Relaxed structures from a DFT study of a free-standing 1.16 nm thick (110) film of Al2Sc (Fd-3m); 9 atomic layers, both faces Al-terminated

They can include metastable forms, forms that only their symmetry keeps from distorting, and reference structures, such as a clean host or a free molecule. Many lattices were held, and may come from another functional.

A film (18 Al and 8 Sc atoms), relaxed in PBEsol:
26
Lattice="5.3436 0 0 0 7.557 0 0 0 25.7" pbc="T T F"
Al 2.672 1.292 7.609
Al 0 4.376 7.609
Al 1.336 6.612 8.676
Al 4.008 6.612 8.676
Sc 0 1.821 8.903
Sc 2.672 3.846 8.903
Al 2.672 0.888 10.192
Al 0 4.78 10.192
Al 1.336 2.834 11.524
Al 4.008 2.834 11.524
Sc 2.672 5.673 11.516
Sc 0 7.552 11.516
Al 2.672 0.945 12.85
Al 0 4.723 12.85
Sc 0 1.895 14.184
Sc 2.672 3.773 14.184
Al 1.336 6.612 14.176
Al 4.008 6.612 14.176
Al 2.672 1.002 15.508
Al 0 4.666 15.508
Sc 0 0.068 16.797
Sc 2.672 5.6 16.797
Al 1.336 2.834 17.024
Al 4.008 2.834 17.024
Al 2.672 0.597 18.091
Al 0 5.071 18.091

A film (18 Al and 8 Sc atoms), relaxed in r2SCAN:
26
Lattice="5.3436 0 0 0 7.557 0 0 0 25.7" pbc="T T F"
Al 2.672 1.232 7.586
Al 0 4.435 7.586
Al 1.336 6.612 8.675
Al 4.008 6.612 8.675
Sc 0 1.834 8.857
Sc 2.672 3.834 8.857
Al 2.672 0.895 10.179
Al 0 4.772 10.179
Al 1.336 2.834 11.52
Al 4.008 2.834 11.52
Sc 2.672 5.673 11.509
Sc 0 7.552 11.509
Al 2.672 0.945 12.85
Al 0 4.723 12.85
Sc 0 1.894 14.191
Sc 2.672 3.773 14.191
Al 1.336 6.612 14.18
Al 4.008 6.612 14.18
Al 2.672 0.994 15.521
Al 0 4.674 15.521
Sc 0 0.056 16.843
Sc 2.672 5.612 16.843
Al 1.336 2.834 17.025
Al 4.008 2.834 17.025
Al 2.672 0.657 18.114
Al 0 5.011 18.114
